Computed values

HISS gives PdCo2FeB4 (P-1, no. 2) a density of states within about 0.4 eV of the Fermi level of 0.140 states/eV per atom.
DD-r2SCANH gives Mg2C3 (Pnnm) a theoretical widest gap near the Fermi level of 3.035 eV and a theoretical gap between filled and empty levels of 3.035 eV.
DFT (LDA) predicts that In substituting for Cd (site 1 of 2) in MgCd2Zn3O6 (Pm) (1 in 4) (remark: doubtful: it includes the strain energy of another functional's geometry) has a substitution energy of -0.95 eV.
hybrid DFT (HSE06) gives the (010) face of Mg2RaS3 (Immm, no. 71) (13.0 Å slab) an electron affinity of 2.26 eV.
SG4 predicts that the (11-20) surface of BaAuSn (P-6m2) (12.2 Å film) has a work function of 3.38 eV.
rev-vdW-DF2 gives a Ga_B⁰ center in GaBSb2 (R3m, no. 160) (28-atom supercell, elemental reference states) (remark: doubtful: it includes the strain energy of another functional's geometry) a defect formation energy of -1.30 eV.
optB86b-vdW gives an As_P center (next to 2 Pd and 2 Si) in PdSi2P3 (Imm2, no. 44) (1 of 15 replaced) a density of states within about 0.4 eV of the Fermi level of 0.152 states/eV per atom.
DFT (r2SCAN) gives the (010) face of GaFeGe (Fddd, no. 70) (4.3 Å slab) a surface energy of 1.02 J/m2.
DFT (r2SCAN) predicts that Nb8Ta3 (C2/m, no. 12) has a lattice constant a of 13.58 Å, a lattice constant b of 4.671 Å, a lattice constant c of 7.216 Å, a density of 10.77 g/cm³, a mean distance to the nearest neighbour of 2.836 Å and a β of the conventional cell of 120.0 °.
DFT (r2SCAN) predicts that a V_Ga⁰ center (site 1 of 3) in Ga3ZnY4 (Pmm2, no. 25) (32-atom supercell, elemental reference states) has a defect formation energy of 2.47 eV.
DFT-PBEsol predicts that a neutral Si-on-Co antisite in CoAlSi (P21/m) (36-atom cell) has a density of states within about 0.4 eV of the Fermi level of 0.423 states/eV per atom.
DFT (LDA) predicts that the (001) face of scheelite-type TcCsO4 (10.4 Å slab) has a surface energy of 0.25 J/m2.
hybrid DFT (HSE06) gives a Cl_O center (next to 2 Bi and 1 In) in BiInO4 (P2/c, no. 13) (1 of 16 replaced) (remark: doubtful: it includes the strain energy of another functional's geometry) a substitution energy of 1.90 eV.
DFT-PBEsol predicts that Cu2NiCo (P3m1, no. 156) (remark: without LO-TO splitting) has a top optical phonon of 294 cm-1.
DFT (r2SCAN) gives a Cd_Ti center (site 1 of 2) in gamma-Ti3O5 (1 of 12 replaced) a lattice constant a of 10.09 Å, a lattice constant b of 5.131 Å, a lattice constant c of 7.188 Å, a mean distance from the doped site to its 6 nearest neighbours of 2.238 Å and a change in volume per atom of 2.416 %.
hybrid DFT (HSE06) gives Ga2I3 (P21/c, no. 14) a theoretical band gap of 2.77 eV.
DFT-PBEsol predicts that the (010) face of Ga5Co2Ba (Immm, no. 71) (10.3 Å slab) has a surface energy of 1.19 J/m2.
hybrid DFT (HSE06) predicts that Ti3WC4 (I4/mmm, no. 139) has a density of states within about 0.4 eV of the Fermi level of 0.233 states/eV per atom.
DFT-PBEsol gives the (101) face of TaMgN2 (I41/amd, no. 141) (3.8 Å slab) a work function of 2.95 eV.
hybrid DFT (HSE06) predicts that a Nb_Ta center in MnTa3 (Pm-3n, no. 223) (1 of 24 replaced) has a density of states within about 0.4 eV of the Fermi level of 0.793 states/eV per atom.
DFT (r2SCAN) predicts that a Ge_Sb center in SbFeO2F2 (C2/c, no. 15) (1 of 6 replaced) has a substitution energy of 1.00 eV.
CHGNet 0.3.0 (machine-learned potential) predicts that the (100) face of CoUAs2 (P4/nmm, no. 129) (7.8 Å slab) has a surface energy of 0.60 J/m2.
hybrid DFT (HSE06) gives Al4NiCoIr2 (P4/mmm, no. 123) a density of states within about 0.4 eV of the Fermi level of 0.203 states/eV per atom, a spin polarisation near the Fermi level of 28.05 % and a largest spin moment on one atom of 1.404 μB.
N12-SX predicts that the (11-20) face of ordered In0.25Al0.75As (P3m1, no. 156) (6.1 Å slab) has a theoretical band gap of 1.58 eV.